Simulation summary

Calculations on the (110) TiW4 surface (I4/m) (d_slab = 10.0 Å) with r²SCAN yield a mean distance to the closest neighbouring atom of 2.625 angstrom, a film thickness t from the outermost nuclear positions of 8.668 angstrom and a minimum atomic pair distance r_min of 2.530 angstrom.
With HSE, we obtain for the (001) potassium tetraiodoaurate surface (P21/c) (d_slab = 13.5 Å) a mean distance to the closest neighbouring atom of 2.797 angstrom, a film thickness t from the outermost nuclear positions of 12.19 angstrom and a minimum atomic pair distance r_min of 2.630 angstrom.
With HSE, we obtain for the (110) B3 lithium chloride surface (d_slab = 15.4 Å) a mean distance to the closest neighbouring atom of 2.331 angstrom, a film thickness t from the outermost nuclear positions of 13.59 angstrom and a minimum atomic pair distance r_min of 2.261 angstrom.
Calculations on the (010) surface of Sc2WBiO8 (Cmmm) (10.3 Å film) with r²SCAN yield a mean distance to the closest neighbouring atom of 1.985 angstrom, a film thickness t from the outermost nuclear positions of 9.454 angstrom and a minimum atomic pair distance r_min of 1.814 angstrom.
Calculations on the (11-20) UCu2As2 surface (P-3m1) (d_slab = 4.0 Å) with GGA-PBEsol yield a mean distance to the closest neighbouring atom of 2.462 angstrom, a film thickness t from the outermost nuclear positions of 2.346 angstrom and a minimum atomic pair distance r_min of 2.381 angstrom.
With HSE, we obtain for the (11-20) CaLa2ZrO6 surface (R-3) (d_slab = 8.9 Å) a mean distance to the closest neighbouring atom of 2.145 angstrom, a film thickness t from the outermost nuclear positions of 7.654 angstrom and a minimum atomic pair distance r_min of 1.955 angstrom.
Calculations on the (110) surface of Nb2WMo (F-43m) (6.8 Å film) with r²SCAN yield a mean distance to the closest neighbouring atom of 2.731 angstrom, a film thickness t from the outermost nuclear positions of 4.642 angstrom and a minimum atomic pair distance r_min of 2.693 angstrom.
With GGA-PBEsol, we obtain for the (100) InGa4Al surface (C2/m) (d_slab = 6.8 Å) a mean distance to the closest neighbouring atom of 2.718 angstrom, a film thickness t from the outermost nuclear positions of 5.395 angstrom and a minimum atomic pair distance r_min of 2.638 angstrom.
With HSE, we obtain for the (11-20) Hg3Zn2Te5 surface (R3m) (d_slab = 6.7 Å) a mean distance to the closest neighbouring atom of 2.688 angstrom, a film thickness t from the outermost nuclear positions of 5.049 angstrom and a minimum atomic pair distance r_min of 2.604 angstrom.
Calculations on the (110) Hf4Zr3Ti surface (Pmn21) (d_slab = 10.6 Å) with r²SCAN yield a mean distance to the closest neighbouring atom of 2.980 angstrom, a film thickness t from the outermost nuclear positions of 9.096 angstrom and a minimum atomic pair distance r_min of 2.866 angstrom.
Calculations on the (110) B19 TiPt surface (Pmma) (d_slab = 4.7 Å) with r²SCAN yield a mean distance to the closest neighbouring atom of 2.381 angstrom, a film thickness t from the outermost nuclear positions of 2.847 angstrom and a minimum atomic pair distance r_min of 2.381 angstrom.
With r²SCAN, we obtain for the (010) Pb2Sn2SeTe3 surface (C2/m) (d_slab = 8.9 Å) a mean distance to the closest neighbouring atom of 2.929 angstrom, a film thickness t from the outermost nuclear positions of 7.038 angstrom and a minimum atomic pair distance r_min of 2.757 angstrom.